Calculated properties

| crystal | system | method | remark | electron energy E_max at peak ionization cross section [eV] |
|---|---|---|---|---|
| gaseous PCl2(hmds) | name: (bis(trimethylsilyl)amino)dichlorophosphine | binary-encounter-Bethe (BEB) theory on G0W0 levels//ωB97X-D3(BJ) | not checked against measurements | 68 |